First-principles data

r2SCAN+rVV10 shifted to the HSE06 gap gives CuBrCl (Cm, #8) a refractive index along a* (λ = 589 nm) of 1.86, a refractive index n in the crystallographic c direction at λ = 589 nm of 2.65 and an index of refraction along b at a wavelength of 589 nm of 3.39.